Computed values

copper (Fm$\bar{3}$m), substitutional P-S pair (both on Cu sites), 108-site supercell, 3.14 Å apart, on lattice sites 2.53 Å apart, sharing no host neighbours
functional: r²SCAN
remark: this method missed its lab check on indium's pairs in Cu and Ag
binding energy (positive for attraction): 0.140 eV

AlMe3 adsorbed on a free monolayer of MoS2, with one top S in 16 missing, molecular adsorption, coverage 0.72 nm⁻²
functional: r²SCAN+rVV10
shortest bond from adsorbate Al to surface S: 2.68 Å
largest Al-C bond length change upon adsorption: 0.017 Å

amorphous Si3N4 with 4.3 NH2 and 4.3 NH per nm², reaction [C2F3O2]* + Hf(NMe2)4 → NMe2* + [C2F3O2]Hf(NMe2)3 (Hf(NMe2)4 = tetrakis(dimethylamido)hafnium) at a full inhibitor layer of CF3COOH (bound by CF3COOH + NH2* → C2O2F3* + NH3; 3.4 per nm²), less one molecule per cell,, 1.16 nm² cell, gas at 10 Pa
functional: transition-state theory on HSE06-D3(BJ)//r²SCAN+rVV10
remark: not checked against measurements; an unconfirmed saddle; its edge-sharing tetrahedra may be unusually reactive; one patch of a glass that a learned potential made; the slab has a lower form; with estimated vibrations
log10 of the net rate per site in s⁻¹ at 150 °C, ignoring competing reactions: -25.3
log10 of the net rate per site in s⁻¹ at 250 °C, ignoring competing reactions: -21.6
log10 of the net rate per site in s⁻¹ at 350 °C, ignoring competing reactions: -19.1

neutral hydrolysis of the SiF$_{2}$-Si backbond in water on an edge of the H-capped Si10 cage model of Si(100), 3 additional explicit water molecules, pure water, associative mechanism
functional: ωB97M-V/C-PCM//B3LYP-D4
remark: this method missed its lab check
Gibbs free energy of the product complex relative to the separated reactants at 25 °C: -77.3 kJ mol⁻¹

carborundum (P6$_{3}$mc), interstitial hydrogen atom at a (0001) fault with stacking sequence (4,1), polytype 4H, Zhdanov indices listed towards the silicon face, defect charge +1, with respect to its most favourable bulk site on whichever side of the polar fault is lower in energy
functional: r²SCAN (VASP)
remark: not checked against measurements; uncertain by about 0.005 eV from the potential step across the fault
site energy at 4.6 Å from the fault center toward the cation face, next to 1 C: 0.129 eV
site energy at 8.3 Å from the fault center toward the cation face, next to 1 C: 0.096 eV
E$_{site}$ (8.5 Å from the fault midplane toward the anion face, neighbors: 1 C): 0.002 eV
E$_{site}$ (10.5 Å from the fault midplane toward the anion face, neighbors: 1 C): 0.009 eV

S at the coherent Cu(111)/bilayer h-BN interface, most compressed Cu site substituted (one solute per 0.66 nm²), 1:1 commensurate cells, misorientation 0°, BN strains 0.7% and 0.7%
functional: r²SCAN+rVV10
remark: not checked against measurements; an idealized interface, with no sites tried inside the BN
segregation energy relative to a substitutional site in bulk Cu (negative = favorable segregation): -0.06 eV

the gas-phase dissociation Ir(hfac)(C2H4)⁺ → Ir(C2H4) + hfac⁺ (rearranged), hfac: hexafluoroacetylacetonato
functional: ωB97M-V//ωB97X-D3(BJ)
remark: not checked against measurements
D(0 K): 6.24 eV

sapphire (aluminum(III) oxide), Sn dopant on an Al site (Sn$_{Al}$)
functional: HSE06
shortest Sn–O separation, defect charge +1: 1.96 Å
displacement of Sn from the lattice site in charge state +1: 0.05 Å
shortest Sn–O separation, defect charge -1: 2.14 Å
displacement of Sn from the lattice site in charge state -1: 0.42 Å